Computed values

- Li4SiO4 (C2): r2SCAN atomic volume 9.1 A^3/atom
- K3Co4O8 (P-4): r²SCAN+U atomic volume 16.0 A^3/atom
- Hg2NiWO6 (Imm2): r2SCAN magnetic moment per atom 0.00 μB per atom
- Ba2NiRhO6 (R-3m): r²SCAN+U atomic volume 13.4 A^3/atom